| compound | space group | case | method | surface energy σ [J m⁻²] |
|---|---|---|---|---|
| ScMgAl2 | I4/mmm | (100) surface | r²SCAN+rVV10 | 1.26 |
| trigonal Fe₁₀Co₃Si₁₁ | P3, No. 143 | (0001) face | r2SCAN | 2.28 |
| orthorhombic Zn₇(CN₂)₆(OH)F | Imm2, No. 44 | (010) face | r²SCAN+rVV10 | 0.64 |
| (SF3)(BF4) | P-4 | (100) surface | r²SCAN+rVV10 | 0.06 |